Computed values

1. CCCCHO on the (110) surface of molybdenum: rev-vdW-DF2 shortest bond from adsorbate C to surface Mo 2.02 Å, shortest bond from adsorbate O to surface Mo 2.11 Å, longest C-C bond length within the adsorbate 1.41 Å, C-H bond length within the adsorbate 1.09 Å, C-O bond length within the adsorbate 1.38 Å